Calculated properties

Within DFT-HSE06, Cu on Mg's site in MgZnSe2 [P-4m2] (an ordered alloy) (remark: this method missed its lab check) is found to have a lowest value of q among the stable charge states of -1 e.